Crystal, Symmetry, Case, Theory, Remark, Result
CdZn2S3, No. 9, (010) surface plane, DFT (r2SCAN), -, surface energy σ 0.5 J m-2
Cs3MnH5, No. 140, -, "Meep, on r2SCAN with the gap of HSE06", -, extinction ratio of the wire-grid polariser at a wavelength of 365 nm 0.0 dB; wire-grid polarizer transmittance at 365 nm 96 %
Sr2Ni, No. 12, -, DFT (r2SCAN), the magnetic order is undecided, total magnetic moment per atom 0.1 Bohr magnetons per atom
Fe7Ge, No. 139, -, DFT (r2SCAN), -, volumetric mass density 7.93 g/cm^3; signed distance to the hull of all other phases (positive above) 66 meV per atom; cohesion energy 4.55 eV per atom; total density of states (TDOS) at EF 0.50 per eV per atom
Zr2Nb2C3, No. 166, -, DFT (r2SCAN), -, enthalpy of formation -0.8 eV per atom
Ag3Pb2Cl7, No. 8, -, DD-r2SCANH with spin-orbit coupling, -, excess of the smallest direct bandgap over the fundamental bandgap at the DD-r2SCANH level 0.00 eV
CuHgAuSiS4, I-4, -, hybrid DFT (HSE06), -, computed band gap Eg 1.1 eV
ZnAlON, No. 29, -, hybrid DFT (HSE06), -, total magnetic moment per atom 0.0 Bohr magnetons per atom